| Crystal | Symmetry | Case | Functional | Area-averaged γ of the equilibrium crystal shape (ECS) [J/m^2] | Area fraction of the dominant facet family in the Wulff shape [%] | Equilibrium morphology flatness | Wulff shape elongation | Sphericity (Wulff construction) | Formation energy of a 5 nm nanoparticle [eV/atom] |
|---|---|---|---|---|---|---|---|---|---|
| NdOBr | P4/nmm | face: (0 0 1) | r2SCAN+rVV10 | 0.47 | 66 | 4.66 | 1 | 0.65 | -3.101 |